Q: What does r2SCAN+U give for Mn2ZrWO8 in Cmmm?
A: The hull distance is 58 meV per atom and the mass density is 6.15 g/cm^3.

Task: estimate the r2SCAN+rVV10 result for POCl2F in P2_1/c.
Answer: first-order pressure coefficient of the electronic gap 38.5 meV/GPa, calculated derivative of the band gap with respect to ln V -0.40 eV, calculated rate of change of the minimum vertical gap with the natural logarithm of volume -0.57 eV and K 10.5 GPa

Task: estimate the HSE06 result for SrOsO3 in Pnma.
Answer: calculated energy band gap 0.00 eV

Q: What does r2SCAN give for La3CuSn2 in Pnma?
A: The magnetization M is 0.32 μ_B/atom.

Q: What does r2SCAN+rVV10 give for Ba3PbUS6 in R-3c?
A: The electric field gradient (EFG) V_zz at sulfur nuclei is 3.28 ×10²¹ V/m², the asymmetry parameter of the electric field gradient at S is 0.84, the absolute value of eQV_zz/h at the sulfur nucleus is 5.51 MHz and the highest NQR transition frequency for S is 3.06 MHz.

Q: What does r2SCAN+rVV10 give for Ba2CuTeS5 in Cmc2_1?
A: The mass density is 4.59 g/cm^3.

Q: What does r2SCAN give for Ti2NbGe in P4/mmm?
A: The Ge 4p PDOS per atom integrated over occupied states is 3.2 and the Ge 4p-band center vs. E_F (occupied states) is -3.22 eV.

Task: estimate the r2SCAN result for NaLiGeF6 in P312.
Answer: average Na Bader charge 0.92 e, average Li Bader charge 0.92 e, average Ge Bader charge 2.80 e and average F Bader charge -0.77 e

Task: estimate the r2SCAN result for MoRh2Zn in P4/mmm.
Answer: enthalpy of formation -0.34 eV/atom

Q: What does r2SCAN give for BaAuGa3 in Cmcm?
A: The Ga 4p PDOS per atom integrated over occupied states is 2.3 and the Ga 4p-band center vs. E_F (occupied states) is -3.11 eV.

Task: estimate the r2SCAN result for Mg2PdBi in P4/mmm.
Answer: average Mg Bader charge 1.53 e, average Pd Bader charge -2.16 e and average Bi Bader charge -0.91 e

Task: estimate the r2SCAN+rVV10 result for Na2LiPbBr5 in Cmc2_1.
Answer: calculated minimum vertical band gap in the presence of SOC 3.17 eV

Task: estimate the r2SCAN+U result for Ba2Cu3O4F2 in I4/mmm.
Answer: minimum Cu–O interatomic distance 1.92 Å, minimum Cu–F interatomic distance 2.67 Å and minimum Ba–O interatomic distance 2.76 Å

Task: estimate the r2SCAN+U result for Li3Tl2NiO6 in C2/m.
Answer: electron effective mass at 5° from [10−1] 2.4 m_0, electron effective mass along b 2.7 m_0 and effective mass of electrons in the [101] direction 5.9 m_0

Q: What does r2SCAN+rVV10 give for C8H6EuNO8 in P-1?
A: The magnetization M is 0.25 μ_B/atom.

Task: estimate the r2SCAN+U result for Ce5Ta2O12 in C2/m.
Answer: m*_DOS (electrons) 5.0 m_0, conduction-band effective DOS at 300 K 2.8e+20 cm⁻³, energy difference from the first conduction band to the next with the same spin 0.26 eV, m_dh* 19 m_0, 300 K effective density of valence-band states N_V 2.1e+21 cm⁻³ and splitting between the top valence band and the next same-spin band 0.00 eV

Q: What does r2SCAN give for Nb8Mo in I4/mmm?
A: The imaginary part of the interband dielectric function at 3 eV is 19 and the imaginary part of the interband dielectric function at 5 eV is 21.

Q: What does r2SCAN give for RbNaPtS2 in Cmc2_1?
A: The electric field gradient (EFG) V_zz at rubidium nuclei is 3.91 ×10²¹ V/m², the asymmetry parameter of the electric field gradient at Rb is 0.08, the absolute value of eQV_zz/h at the rubidium nucleus is 12.6 MHz, the highest NQR transition frequency for Rb is 6.32 MHz, the electric field gradient (EFG) V_zz at sodium nuclei is -0.67 ×10²¹ V/m² and the asymmetry parameter of the electric field gradient at Na is 0.04.

Task: estimate the r2SCAN result for La2GeB2O8 in Pbcn.
Answer: elastic modulus c11 292 GPa, elastic modulus c12 102 GPa, elastic modulus c13 89.5 GPa, elastic modulus c22 216 GPa, elastic modulus c23 83.0 GPa and elastic modulus c33 176 GPa

Task: estimate the r2SCAN result for Sr2RhCuAl4 in Amm2.
Answer: rigidity modulus 38.6 GPa, tensile modulus 94.4 GPa, Poisson's coefficient ν 0.22, mass density 4.29 g/cm^3, K 54.6 GPa and universal anisotropic index 0.60

Q: What does r2SCAN shifted to the HSE06 gap give for Sr2Cu3O4I2 in I4/mmm?
A: The n_o(589 nm) is 2.47 and the refractive index along the c axis at 589 nm is 1.93.

Q: What does r2SCAN give for LaMnRuAs2 in I-4m2?
A: The enthalpy of formation is -0.86 eV/atom.

Q: What does r2SCAN give for Ta2W3 in P4/mmm?
A: The enthalpy of formation is -0.10 eV/atom.

Task: estimate the r2SCAN result for TaPd4Pt in C2/m.
Answer: atomic volume 15.2 Å³/atom

Q: What does r2SCAN+rVV10 give for SrIn2PaI8 in P2/m?
A: The hull distance is 71 meV per atom, the cohesive energy E_c is 3.22 eV/atom, the mass density is 4.71 g/cm^3 and the heat of formation with spin-orbit effects included is -1.059 eV/atom.

Task: estimate the r2SCAN result for Au2AgGa in P2_1/c.
Answer: intraband plasma frequency 5.72 eV, root-mean-square Fermi velocity 8.84 ×10⁵ m/s, resistivity–mean free path product (ρλ) 14.1 ×10⁻¹⁶ Ω m², lowest Drude plasma frequency 5.42 eV, ω_p,max 5.96 eV and product of resistivity and electron mean free path along the most favourable axis 13.1 ×10⁻¹⁶ Ω m²

Task: estimate the r2SCAN result for ScZrAu2 in P4/mmm.
Answer: intraband plasma frequency 4.17 eV, root-mean-square Fermi velocity 3.72 ×10⁵ m/s, resistivity–mean free path product (ρλ) 11.2 ×10⁻¹⁶ Ω m², lowest Drude plasma frequency 3.89 eV, ω_p,max 4.68 eV and product of resistivity and electron mean free path along the most favourable axis 9.00 ×10⁻¹⁶ Ω m²

Task: estimate the r2SCAN+U+rVV10 result for CrHP2O7·7H2O in P-1.
Answer: 300 K effective density of valence-band states N_V 1.1e+21 cm⁻³, splitting between the top valence band and the next same-spin band 0.00 eV and absolute energy difference between the majority- and minority-spin VBMs 0.65 eV

Q: What does r2SCAN give for Y3RhPd2InSn2 in Amm2?
A: The intraband plasma frequency is 3.48 eV, the root-mean-square Fermi velocity is 4.66 ×10⁵ m/s, the resistivity–mean free path product (ρλ) is 19.6 ×10⁻¹⁶ Ω m², the lowest Drude plasma frequency is 2.56 eV, the ω_p,max is 4.54 eV and the product of resistivity and electron mean free path along the most favourable axis is 11.6 ×10⁻¹⁶ Ω m².

Task: estimate the r2SCAN result for C14 Laves phase ScTc2 in P63/mmc.
Answer: width of the hyperbolic frequency range 0.00 eV and avg. Im ε_inter for λ from 800 to 2500 nm 62

Q: What does r2SCAN give for CaHg2CdF8 in I-4m2?
A: The minimum Cd–F interatomic distance is 2.35 Å, the minimum Ca–F interatomic distance is 2.36 Å and the minimum Hg–F interatomic distance is 2.40 Å.

Q: What does r2SCAN+rVV10 give for ThGeI6 in P-31m?
A: The calculated energy band gap is 2.29 eV.